Relaxed structures from a DFT study of these cases:
- C on Ga's site with added H near the interface of Al2O3 on GaN(0001)
- C on Ga's site near the interface of Al2O3 on GaN(0001)

They can include metastable forms and reference structures, such as a clean host or a free molecule. Learned potentials proposed many of the starting structures, and made any amorphous part.

A periodic cell (Al52CGa74H5N75O79, charge +4), relaxed in r2SCAN:
286
Lattice="11.4785 0 0 -0.4415 11.47 0 -0.3313 -0.3754 23.6772" pbc="T T T"
N 7.85 5.497 0.043
N 0.788 10.088 0.037
N 8.729 2.463 0.111
N 2.52 4.009 0.062
N 10.938 4.789 0.116
N 6.531 0.177 0.224
N 0.327 1.692 0.181
N 4.742 6.262 0.158
N 1.676 7.064 0.245
N 6.956 8.553 0.15
N 3.897 9.364 0.177
N 10.033 7.835 0.302
N 9.144 10.893 0.29
Ga 5.148 1.487 0.661
Ga 2.149 2.201 0.678
Ga 7.342 3.743 0.668
Ga 4.297 4.475 0.735
Ga 2.538 10.63 0.725
Ga 8.288 0.741 0.84
Ga 10.465 3.014 0.754
Ga 1.212 5.244 0.775
Ga 9.565 6.008 0.794
Ga 6.543 6.755 0.761
Ga 3.475 7.575 0.796
Ga 0.333 8.36 0.821
Ga 5.659 9.834 0.805
Ga 10.959 11.343 0.781
Ga 8.672 9.09 0.879
N 5.186 1.448 2.66
N 2.11 2.207 2.658
N 10.5 2.979 2.715
N 7.395 3.736 2.678
N 4.307 4.492 2.704
N 1.227 5.261 2.724
N 6.533 6.79 2.727
N 3.445 7.563 2.738
N 5.652 9.862 2.749
N 2.544 10.627 2.698
N 10.954 11.384 2.733
N 8.284 0.703 2.773
N 9.613 6.019 2.751
N 0.357 8.333 2.766
N 8.722 9.098 2.808
Ga 3.433 0.943 3.321
Ga 0.356 1.708 3.342
Ga 5.643 3.218 3.326
Ga 2.55 3.974 3.344
Ga 4.77 6.271 3.345
Ga 3.877 9.357 3.345
Ga 6.509 0.189 3.357
Ga 8.731 2.491 3.365
Ga 10.945 4.75 3.372
Ga 7.845 5.502 3.354
Ga 1.685 7.035 3.359
Ga 10.059 7.804 3.37
Ga 6.956 8.571 3.391
Ga 0.801 10.12 3.374
Ga 9.179 10.894 3.374
N 6.52 0.189 5.311
N 3.428 0.953 5.287
N 0.351 1.712 5.309
N 8.745 2.482 5.329
N 5.648 3.234 5.292
N 2.547 3.986 5.306
N 10.947 4.756 5.334
N 7.858 5.524 5.315
N 4.775 6.289 5.303
N 1.688 7.03 5.306
N 10.065 7.814 5.338
N 6.971 8.592 5.34
N 3.88 9.359 5.301
N 0.792 10.123 5.333
N 9.181 10.897 5.328
Ga 11.38 -0.058 5.941
Ga 8.285 0.697 5.949
Ga 5.187 1.459 5.934
Ga 7.407 3.75 5.948
Ga 4.312 4.508 5.923
Ga 9.617 6.024 5.947
Ga 6.537 6.802 5.947
Ga 3.447 7.57 5.925
Ga 0.376 8.312 5.894
Ga 8.741 9.115 5.935
Ga 5.641 9.877 5.944
Ga 2.571 10.645 5.918
Ga 2.107 2.215 5.967
Ga 10.511 2.978 5.978
Ga 1.231 5.26 5.972
N -0.081 -0.076 7.923
N 8.297 0.683 7.908
N 5.176 1.456 7.884
N 2.101 2.21 7.938
N 7.423 3.762 7.904
N 4.311 4.519 7.871
N 1.223 5.254 7.939
N 9.634 6.044 7.941
N 6.569 6.822 7.9
N 3.459 7.574 7.869
N 0.405 8.306 7.855
N 8.779 9.121 7.912
N 5.65 9.883 7.899
N 2.568 10.639 7.892
N 10.526 2.971 7.953
Ga 0.812 10.104 8.348
Ga 10.11 7.832 8.38
Ga 6.513 0.21 8.535
Ga 8.739 2.467 8.528
Ga 5.636 3.241 8.484
Ga 4.79 6.301 8.484
Ga 6.994 8.622 8.506
Ga 3.886 9.351 8.51
Ga 3.428 0.945 8.569
Ga 0.359 1.684 8.615
Ga 2.571 3.992 8.568
Ga 10.937 4.763 8.594
Ga 7.863 5.54 8.565
Ga 1.723 7.031 8.569
Ga 9.191 10.911 8.571
N 5.616 3.243 10.407
N 4.838 6.315 10.406
N 7.025 8.677 10.45
N 6.472 0.252 10.48
N 3.353 0.888 10.528
N 8.733 2.473 10.464
N 2.592 3.976 10.538
N 7.857 5.551 10.543
N 1.832 6.941 10.479
N 10.419 8.148 10.459
N 3.856 9.365 10.454
N 0.685 9.878 10.502
N 9.203 10.948 10.537
N 0.35 1.63 10.625
N 10.904 4.755 10.591
C -0.105 8.911 10.562
Ga 7.356 3.703 11.046
Ga 10.467 2.911 11.146
Ga 4.38 4.558 11.067
Ga 1.246 5.279 11.131
Ga 6.538 6.88 11.104
Ga 3.504 7.573 11.085
Ga 5.63 9.935 11.066
Ga 8.224 0.728 11.182
Ga 5.128 1.51 11.152
Ga 2.126 2.22 11.234
Ga 8.686 9.255 11.189
Ga 2.624 10.591 11.237
Ga 11.292 -0.058 11.417
Ga 9.513 5.72 11.467
H 8.293 0.588 12.708
O 6.647 7.417 12.845
O 4.779 1.882 12.919
O 7.299 3.33 12.853
O 4.838 4.752 12.891
O 1.067 5.037 12.94
O 3.951 7.524 12.866
O 9.164 8.891 12.908
O 5.329 10.027 12.872
O 1.792 2.406 13.058
O 10.342 2.963 13.057
O -0.222 10.699 13.071
O 2.526 10.773 13.072
O 9.05 6.091 13.189
H 1.175 8.288 13.365
O 0.365 7.798 13.576
Al 5.586 3.254 13.746
Al 8.18 7.669 13.731
Al 0.449 3.548 13.816
Al 5.331 8.419 13.829
Al 8.675 2.867 13.904
Al 4.151 6.069 13.875
Al 4.144 10.918 13.955
Al 10.582 9.207 14.176
Al 0.888 6.221 14.316
Al 1.126 11.218 14.33
Al 2.813 2.409 14.544
O 8.625 1.291 14.742
O 2.623 6.092 14.74
O -0.391 5.011 14.825
O 6.992 8.655 14.863
O 5.518 0.47 15.032
O 4.128 3.549 14.978
Al 9.317 5.676 15.002
O 5.155 6.888 15.039
O 4.244 9.428 14.971
O 9.616 7.605 15.108
O 3.029 0.721 15.163
O 0.367 0.835 15.155
O 6.634 2.946 15.214
O 8.896 3.974 15.203
O 9.442 10.251 15.236
O 0.71 9.731 15.265
Al 10.113 0.523 15.409
O 1.36 3.146 15.378
Al 7.009 1.16 15.615
O 7.547 5.944 15.716
Al 7.955 9.662 15.983
Al 6.52 7.337 16.155
Al 7.412 4.194 16.308
O 0.799 6.473 16.357
Al 4.494 0.841 16.519
Al 2.54 6.5 16.457
Al -0.124 5.009 16.613
O 7.255 11.114 16.59
Al 0.61 1.992 16.668
Al 4.313 3.941 16.713
Al 4.072 9.172 16.67
O 2.581 8.219 16.843
O 10.3 1.488 16.859
Al 1 9.154 16.896
O 9.803 5.815 16.969
Al 9.604 7.594 17.048
O 7.968 8.284 17.103
O 6.129 1.451 17.225
O 3.774 2.352 17.266
O 5.885 4.508 17.355
O 3.196 5.191 17.421
O 5.315 8.052 17.352
O 10.807 8.841 17.435
O 3.957 10.759 17.466
O 0.057 3.575 17.555
O 8.488 3.833 17.782
Al 7.114 0.377 18.113
O 1.503 1.383 18.12
Al 9.5 2.45 18.072
O 1.553 9.863 18.484
Al 9.042 5.35 18.717
O 8.46 1.186 18.802
Al 3.279 2.313 18.968
O 9.669 7.205 18.997
Al 5.058 7.675 19.073
Al 10.268 9.313 19.106
Al 1.521 -0.018 19.221
Al 5.862 4.635 19.186
O 1.6 6.637 19.333
O 5.884 10.78 19.26
O -0.641 11.023 19.29
Al 0.293 3.462 19.418
O 2.125 3.665 19.393
Al 2.894 5.322 19.363
O 4.618 6.008 19.415
O 3.724 8.801 19.428
O 8.675 10.116 19.352
Al 4.071 10.646 19.375
O 10.542 2.194 19.512
O 10.674 4.95 19.492
O 3.38 0.605 19.614
Al 1.917 8.438 19.638
Al 9.851 0.493 19.694
O 4.794 3.259 19.657
O 7.502 5.208 19.702
Al -0.239 6.669 19.843
O 6.492 8.085 19.936
Al 7.104 9.68 19.865
O 0.089 8.502 20.082
O 1.564 -0.288 21.142
O 0.51 3.61 21.327
O 2.997 5.176 21.291
O 3.958 10.615 21.327
O 9.315 0.627 21.426
O 6.704 2.062 21.361
Al 5.218 2.933 21.527
O 5.778 4.76 21.532
O 2.018 8.617 21.463
O 3.4 2.292 21.561
O 8.932 3.855 21.579
Al 7.576 5.128 21.63
O 10.772 6.327 21.578
O 7.23 9.753 21.637
Al 3.154 0.459 21.663
O 8.007 6.912 21.733
O 4.82 7.639 21.741
Al 2.221 3.65 21.832
O 10.014 9.262 21.757
Al 0.459 9.582 21.758
Al 8.33 2.128 21.888
Al 10.58 4.52 21.897
Al 6.619 8.064 21.875
Al 4.457 5.897 21.96
Al 3.646 8.992 21.99
Al 9.608 7.53 22.149
Al 8.749 10.475 22.142
H -0.03 1.298 22.836
H 6.232 -0.219 22.878
H 1.341 6.72 22.901
N 3.085 0.513 23.649
N 5.255 2.865 23.656

A periodic cell (Al52CGa74H5N75O79, charge -1, net moment 1 μB), relaxed in r2SCAN:
286
Lattice="11.4785 0 0 -0.4415 11.47 0 -0.3313 -0.3754 23.6772" pbc="T T T"
N 7.867 5.5 0.034
N 0.796 10.095 0.029
N 8.746 2.461 0.101
N 2.532 4.007 0.087
N 10.958 4.791 0.107
N 6.969 8.558 0.141
N 6.544 0.181 0.217
N 0.342 1.695 0.175
N 4.756 6.266 0.15
N 1.692 7.068 0.238
N 3.912 9.372 0.178
N 10.051 7.836 0.283
N 9.153 10.89 0.275
Ga 5.164 1.489 0.672
Ga 2.163 2.197 0.7
Ga 7.362 3.741 0.668
Ga 4.318 4.477 0.748
Ga 2.55 10.631 0.733
Ga 8.304 0.74 0.839
Ga 10.481 3.017 0.755
Ga 1.227 5.25 0.787
Ga 9.585 6.008 0.792
Ga 6.559 6.754 0.76
Ga 3.493 7.577 0.8
Ga 0.349 8.364 0.82
Ga 5.676 9.837 0.81
Ga 10.967 11.347 0.778
Ga 8.69 9.085 0.876
N 5.196 1.461 2.657
N 2.121 2.218 2.664
N 10.511 2.988 2.706
N 7.405 3.745 2.666
N 4.319 4.506 2.706
N 1.238 5.277 2.725
N 9.623 6.03 2.74
N 6.541 6.801 2.716
N 3.454 7.577 2.735
N 5.66 9.875 2.744
N 2.554 10.642 2.693
N 10.963 11.396 2.718
N 8.294 0.713 2.763
N 0.368 8.347 2.753
N 8.732 9.107 2.797
Ga 3.443 0.956 3.334
Ga 0.364 1.717 3.349
Ga 5.651 3.235 3.333
Ga 6.517 0.203 3.36
Ga 8.737 2.504 3.363
Ga 2.56 3.994 3.353
Ga 10.954 4.764 3.374
Ga 7.851 5.516 3.351
Ga 4.777 6.289 3.353
Ga 1.691 7.056 3.372
Ga 10.071 7.819 3.375
Ga 6.961 8.583 3.389
Ga 3.881 9.374 3.354
Ga 0.807 10.136 3.378
Ga 9.189 10.907 3.374
N 6.529 0.207 5.307
N 3.44 0.97 5.288
N 0.363 1.722 5.303
N 8.752 2.499 5.317
N 5.659 3.254 5.291
N 2.556 4.008 5.306
N 10.958 4.768 5.32
N 7.864 5.542 5.3
N 4.782 6.312 5.3
N 1.692 7.056 5.308
N 10.079 7.835 5.323
N 6.97 8.609 5.325
N 3.882 9.382 5.297
N 0.804 10.145 5.315
N 9.197 10.919 5.314
Ga 5.2 1.478 5.945
Ga 4.324 4.529 5.932
Ga 9.63 6.04 5.945
Ga 3.455 7.591 5.941
Ga 0.387 8.348 5.932
Ga 8.747 9.133 5.927
Ga -0.077 -0.054 5.97
Ga 8.299 0.711 5.953
Ga 2.119 2.233 5.973
Ga 10.523 2.987 5.976
Ga 7.422 3.769 5.954
Ga 1.239 5.283 5.983
Ga 6.55 6.818 5.954
Ga 5.643 9.893 5.952
Ga 2.57 10.661 5.952
N -0.065 -0.059 7.922
N 8.3 0.707 7.903
N 5.192 1.493 7.887
N 2.112 2.24 7.931
N 10.53 2.974 7.932
N 7.435 3.785 7.903
N 4.321 4.551 7.872
N 1.222 5.283 7.932
N 9.642 6.053 7.895
N 6.579 6.842 7.898
N 3.466 7.609 7.868
N 0.417 8.358 7.862
N 8.761 9.155 7.86
N 5.646 9.913 7.896
N 2.571 10.677 7.892
Ga 10.115 7.871 8.405
Ga 6.519 0.234 8.546
Ga 8.748 2.486 8.537
Ga 5.647 3.28 8.501
Ga 4.791 6.342 8.504
Ga 6.999 8.652 8.506
Ga 3.874 9.387 8.536
Ga 0.825 10.125 8.535
Ga 3.439 0.976 8.582
Ga 0.371 1.698 8.623
Ga 2.572 4.027 8.572
Ga 10.93 4.771 8.589
Ga 7.891 5.569 8.578
Ga 1.716 7.079 8.603
Ga 9.204 10.921 8.566
N 5.638 3.296 10.421
N 4.855 6.356 10.418
C 10.046 8.016 10.389
N 6.98 8.711 10.441
N 6.481 0.278 10.492
N 3.413 0.979 10.536
N 8.735 2.487 10.475
N 2.599 4.01 10.531
N 1.818 7.007 10.474
N 3.856 9.405 10.479
N 0.86 10.152 10.481
N 9.211 10.989 10.523
N 0.385 1.627 10.625
N 10.914 4.652 10.552
N 7.886 5.556 10.551
H 0.749 9.184 10.802
Ga 1.223 5.337 11.032
Ga 5.615 9.948 11.046
Ga 10.499 2.872 11.136
Ga 7.381 3.743 11.054
Ga 4.375 4.608 11.065
Ga 6.564 6.896 11.085
Ga 3.475 7.592 11.09
Ga 8.254 0.732 11.172
Ga 5.155 1.567 11.163
Ga 2.139 2.271 11.232
N 10.617 7.298 11.2
Ga 8.683 9.27 11.156
Ga 2.582 10.671 11.208
Ga -0.493 11.288 11.286
Ga 9.57 5.709 11.502
H 8.274 0.642 12.704
O 6.651 7.392 12.847
O 4.837 1.965 12.931
O 7.319 3.404 12.887
O 4.761 4.786 12.917
O 1.016 5.101 12.861
O 3.917 7.492 12.892
O 9.082 8.975 12.948
O 5.382 9.968 12.874
O 1.82 2.536 13.083
O 10.354 3.035 13.073
O -0.2 10.773 13.076
O 2.596 10.92 13.095
O 8.97 6.012 13.243
Al 5.6 3.335 13.745
Al 8.199 7.655 13.719
Al 0.451 3.652 13.819
O 0.217 7.936 13.769
Al 5.331 8.338 13.808
Al 8.705 2.899 13.904
Al 4.008 6.058 13.939
Al 4.202 10.828 13.91
Al 10.629 9.296 14.003
Al 0.807 6.398 14.05
Al 1.605 -0.162 14.318
Al 2.788 2.529 14.59
O 8.621 1.309 14.745
O 2.433 6.14 14.816
O -0.347 5.184 14.869
O 6.952 8.6 14.892
O 5.472 0.443 15.008
O 4.113 3.662 15.024
Al 9.266 5.679 15.029
O 4.247 9.377 14.958
O 0.328 0.958 15.055
O 5.099 6.834 15.059
O 6.611 2.944 15.238
O 9.413 7.527 15.188
O 9.479 10.222 15.221
O 2.964 0.889 15.265
O 8.944 3.944 15.264
Al 10.116 0.496 15.36
O 1.317 3.247 15.432
O 0.835 9.97 15.403
Al 6.981 1.135 15.573
O 7.463 5.854 15.798
Al 7.986 9.6 15.953
Al 6.486 7.295 16.155
Al 7.42 4.14 16.369
Al 4.444 0.841 16.49
O 7.253 11.069 16.531
Al 0.591 1.947 16.628
Al -0.174 4.957 16.641
Al 2.392 6.451 16.554
Al 4.025 9.125 16.642
Al 4.345 3.967 16.761
O 10.316 1.313 16.897
O 2.527 8.192 16.866
Al 0.997 9.213 16.92
O 9.727 5.768 17.013
O 0.764 6.311 17.035
Al 9.578 7.564 17.051
O 6.119 1.395 17.198
O 7.941 8.29 17.165
O 3.809 2.376 17.307
O 5.909 4.452 17.448
O 5.28 8.025 17.356
O 10.796 8.83 17.427
O 3.926 10.732 17.438
O 3.265 5.22 17.472
O -0.129 3.457 17.551
O 8.487 3.756 17.836
Al 9.585 2.415 18.04
Al 7.142 0.337 18.057
O 1.484 1.372 18.108
O 1.571 9.866 18.534
Al 9.055 5.307 18.72
O 8.476 1.152 18.77
Al 3.307 2.322 18.992
O 9.694 7.197 19.025
Al 5.055 7.659 19.073
Al 10.271 9.265 19.104
Al 1.514 -0.015 19.225
O 5.889 10.755 19.219
O 2.112 3.66 19.349
Al 5.885 4.62 19.257
Al 4.066 10.639 19.335
O -0.637 10.983 19.314
Al 0.292 3.417 19.417
Al 2.917 5.305 19.388
O 3.738 8.796 19.445
O 8.682 10.091 19.358
O 10.697 4.916 19.508
O 4.644 6 19.483
O 1.682 6.631 19.512
O 3.386 0.605 19.604
O 10.551 2.143 19.552
Al 9.844 0.454 19.679
O 4.793 3.255 19.712
O 7.534 5.198 19.731
Al 1.935 8.433 19.669
Al -0.188 6.641 19.809
Al 7.104 9.656 19.838
O 6.491 8.065 19.937
O 0.108 8.484 20.086
O 1.564 -0.265 21.151
O 0.536 3.584 21.333
O 3.037 5.112 21.315
O 3.973 10.624 21.318
O 9.306 0.607 21.414
O 6.725 2.069 21.354
O 5.81 4.758 21.534
O 2.031 8.662 21.484
O 3.394 2.274 21.567
Al 5.235 2.924 21.576
O 8.958 3.845 21.584
O 10.795 6.315 21.563
O 7.227 9.749 21.616
Al 3.161 0.452 21.677
Al 7.608 5.126 21.658
O 8.025 6.917 21.73
O 4.827 7.642 21.749
O 10.021 9.259 21.744
Al 0.464 9.596 21.76
Al 8.348 2.12 21.887
Al 2.231 3.627 21.884
Al 10.608 4.514 21.892
Al 6.63 8.062 21.88
Al 4.477 5.891 21.958
Al 3.665 9.007 22
Al 9.636 7.521 22.133
Al 8.748 10.462 22.136
H -0.004 1.305 22.831
H 6.244 -0.216 22.873
H 1.354 6.72 22.895
N 5.263 2.869 23.649
N 3.097 0.514 23.651

A periodic cell (Al52CGa74H5N75O79, charge -2), relaxed in r2SCAN:
286
Lattice="11.4785 0 0 -0.4415 11.47 0 -0.3313 -0.3754 23.6772" pbc="T T T"
N 7.86 5.495 0.036
N 0.793 10.09 0.028
N 8.743 2.457 0.1
N 2.529 4.007 0.089
N 10.955 4.789 0.092
N 6.963 8.553 0.143
N 6.54 0.176 0.22
N 0.34 1.691 0.176
N 4.748 6.264 0.155
N 1.688 7.067 0.241
N 3.908 9.367 0.184
N 10.045 7.832 0.284
N 9.15 10.886 0.275
Ga 5.159 1.485 0.671
Ga 2.161 2.195 0.697
Ga 10.479 3.018 0.748
Ga 7.357 3.736 0.667
Ga 2.545 10.627 0.736
Ga 8.303 0.735 0.839
Ga 4.314 4.475 0.752
Ga 1.219 5.249 0.786
Ga 9.582 6.002 0.786
Ga 6.553 6.75 0.763
Ga 3.486 7.574 0.809
Ga 0.343 8.36 0.821
Ga 5.673 9.832 0.815
Ga 10.965 11.341 0.78
Ga 8.686 9.081 0.876
N 5.191 1.459 2.658
N 2.119 2.218 2.664
N 10.509 2.987 2.701
N 7.399 3.742 2.664
N 4.314 4.508 2.711
N 1.233 5.28 2.728
N 9.618 6.026 2.735
N 6.534 6.801 2.72
N 3.445 7.577 2.744
N 5.657 9.872 2.749
N 2.548 10.639 2.699
N 10.96 11.391 2.721
N 8.293 0.708 2.763
N 0.362 8.345 2.754
N 8.73 9.104 2.793
Ga 3.438 0.955 3.338
Ga 0.36 1.715 3.347
Ga 5.645 3.234 3.335
Ga 6.515 0.203 3.362
Ga 8.734 2.501 3.36
Ga 2.554 3.996 3.357
Ga 10.949 4.764 3.376
Ga 7.846 5.514 3.351
Ga 4.769 6.291 3.363
Ga 1.681 7.059 3.389
Ga 10.066 7.815 3.377
Ga 6.963 8.583 3.396
Ga 3.878 9.372 3.365
Ga 0.802 10.129 3.391
Ga 9.187 10.9 3.384
N 6.529 0.213 5.304
N 3.436 0.971 5.291
N 0.361 1.722 5.299
N 8.748 2.496 5.31
N 5.649 3.256 5.292
N 2.551 4.013 5.31
N 10.954 4.769 5.319
N 7.855 5.541 5.294
N 4.769 6.32 5.311
N 1.678 7.066 5.329
N 10.073 7.829 5.315
N 6.979 8.612 5.327
N 3.883 9.384 5.309
N 0.797 10.134 5.328
N 9.197 10.909 5.322
Ga 4.319 4.534 5.941
Ga -0.077 -0.053 5.978
Ga 8.304 0.707 5.956
Ga 5.198 1.478 5.95
Ga 2.114 2.235 5.976
Ga 10.518 2.987 5.971
Ga 7.417 3.767 5.951
Ga 1.232 5.287 5.991
Ga 9.621 6.045 5.955
Ga 6.545 6.824 5.954
Ga 3.441 7.599 5.968
Ga 0.354 8.343 5.98
Ga 8.761 9.117 5.964
Ga 5.655 9.896 5.953
Ga 2.563 10.66 5.959
N -0.057 -0.047 7.924
N 8.316 0.703 7.899
N 5.192 1.496 7.891
N 2.109 2.248 7.932
N 10.525 2.971 7.919
N 7.423 3.775 7.891
N 4.313 4.563 7.884
N 1.216 5.285 7.946
N 9.622 6.037 7.881
N 6.567 6.856 7.888
N 3.441 7.629 7.903
N 0.355 8.356 7.908
N 8.785 9.135 7.888
N 5.67 9.927 7.886
N 2.564 10.682 7.895
Ga 8.745 2.486 8.537
Ga 5.643 3.286 8.509
Ga 4.789 6.363 8.502
Ga 7.018 8.66 8.528
Ga 3.903 9.426 8.53
Ga 0.813 10.122 8.546
Ga 6.536 0.248 8.55
Ga 3.436 0.983 8.585
Ga 0.364 1.712 8.634
Ga 2.566 4.03 8.574
Ga 10.905 4.769 8.566
Ga 7.868 5.567 8.568
Ga 1.662 7.094 8.627
Ga 10.075 7.811 8.611
Ga 9.218 10.904 8.573
N 5.624 3.327 10.425
N 4.863 6.397 10.419
N 6.541 0.347 10.492
N 3.424 1.005 10.531
N 8.723 2.477 10.466
N 2.59 4.019 10.543
N 10.797 4.691 10.519
N 7.839 5.543 10.514
N 10.001 7.754 10.467
N 7.034 8.734 10.452
N 4.001 9.583 10.454
N 0.888 10.19 10.489
N 9.255 10.922 10.519
N 0.365 1.69 10.628
C 1.961 7.28 10.631
H 0.616 9.264 10.835
Ga 7.393 3.763 11.059
Ga 4.382 4.649 11.076
Ga 6.612 6.922 11.082
Ga 3.735 7.82 11.112
Ga 8.882 9.104 11.096
Ga 5.757 10.029 11.07
Ga 8.323 0.706 11.17
Ga 5.174 1.591 11.159
Ga 10.435 2.912 11.172
Ga 1.056 4.988 11.155
Ga 9.586 6.101 11.249
Ga 2.618 10.697 11.212
Ga -0.043 -0.136 11.284
Ga 2.144 2.235 11.283
N 1.313 6.805 11.629
H 8.37 0.66 12.706
O 4.828 1.964 12.93
O 7.295 3.371 12.878
O 4.8 4.816 12.916
O 6.719 7.421 12.852
O 4.052 7.594 12.901
O 9.161 9.017 12.949
O 5.459 10.039 12.892
O 1.071 4.802 12.98
O 1.812 2.315 13.133
O 10.326 2.94 13.097
O 9.084 6.101 13.112
O -0.161 10.819 13.066
O 2.633 10.912 13.093
Al 1.097 6.536 13.538
Al 8.285 7.685 13.696
Al 5.598 3.328 13.753
O 0.19 7.92 13.84
Al 5.437 8.41 13.83
Al 8.677 2.861 13.889
Al 4.109 6.132 13.909
Al 4.234 10.862 13.912
Al 0.37 3.554 13.984
Al 10.688 9.342 14.011
Al 1.617 -0.102 14.297
Al 2.812 2.494 14.597
O 2.494 6.207 14.678
O 8.611 1.306 14.788
O -0.39 5.02 14.906
Al 9.355 5.651 14.882
O 7.003 8.64 14.897
O 5.486 0.47 15.027
O 4.123 3.644 15.003
O 4.303 9.416 14.96
O 0.311 0.988 15.078
O 5.15 6.884 15.069
O 8.868 3.967 15.2
O 9.418 7.478 15.182
O 9.501 10.233 15.241
O 2.985 0.853 15.285
O 6.59 2.942 15.256
Al 10.113 0.506 15.393
O 0.81 10.004 15.371
O 1.387 3.191 15.499
Al 6.981 1.155 15.613
O 7.47 5.876 15.815
Al 8.008 9.629 15.974
Al 6.532 7.322 16.161
Al 7.423 4.172 16.346
Al 2.361 6.452 16.43
Al 4.451 0.835 16.505
Al -0.185 4.975 16.645
Al 4.038 9.122 16.628
O 7.265 11.083 16.569
Al 0.602 1.95 16.667
Al 4.338 3.973 16.736
O 2.53 8.193 16.795
O 10.324 1.302 16.941
Al 0.995 9.2 16.873
O 0.781 6.302 17.045
Al 9.587 7.542 17.006
O 9.734 5.767 17.075
O 6.112 1.393 17.236
O 7.972 8.308 17.172
O 3.808 2.38 17.301
O 5.9 4.447 17.439
O 3.258 5.25 17.404
O 5.305 8.049 17.36
O 10.805 8.805 17.41
O 3.935 10.723 17.446
O -0.135 3.466 17.572
O 8.481 3.75 17.825
Al 7.144 0.343 18.089
O 1.5 1.381 18.148
Al 9.583 2.421 18.061
O 1.573 9.853 18.505
Al 9.049 5.304 18.724
O 8.473 1.162 18.804
Al 3.29 2.314 18.979
O 9.699 7.227 19.073
Al 5.054 7.652 19.059
Al 10.259 9.23 19.088
Al 1.514 -0.039 19.224
Al 5.876 4.608 19.234
O 5.892 10.747 19.238
O 2.114 3.677 19.327
Al 2.904 5.322 19.333
Al 4.071 10.629 19.332
O -0.637 10.964 19.298
Al 0.294 3.42 19.419
O 3.736 8.787 19.441
O 8.682 10.088 19.364
O 4.634 5.991 19.457
O 1.672 6.636 19.516
O 3.395 0.596 19.61
O 10.558 2.139 19.569
O 10.677 4.91 19.562
Al 9.853 0.444 19.678
O 4.793 3.242 19.712
O 7.522 5.188 19.731
Al 1.932 8.434 19.66
Al -0.19 6.649 19.822
Al 7.107 9.639 19.836
O 6.485 8.051 19.94
O 0.116 8.5 20.095
O 1.565 -0.277 21.144
O 0.545 3.577 21.333
O 3.032 5.115 21.306
O 3.975 10.614 21.324
O 9.31 0.6 21.419
O 6.72 2.062 21.363
O 5.8 4.755 21.541
O 2.034 8.654 21.484
O 3.388 2.271 21.568
Al 5.228 2.922 21.564
O 8.95 3.841 21.586
O 10.811 6.326 21.582
O 7.228 9.735 21.616
Al 3.162 0.446 21.667
Al 7.597 5.118 21.656
O 8.021 6.907 21.733
O 4.823 7.634 21.753
O 10.018 9.253 21.752
Al 0.461 9.583 21.751
Al 8.347 2.113 21.884
Al 2.235 3.633 21.882
Al 10.607 4.516 21.862
Al 6.625 8.051 21.881
Al 4.466 5.885 21.961
Al 3.663 8.999 22.004
Al 9.631 7.517 22.132
Al 8.746 10.454 22.134
H -0.006 1.299 22.831
H 6.24 -0.222 22.876
H 1.351 6.72 22.898
N 3.094 0.509 23.649
N 5.257 2.865 23.651
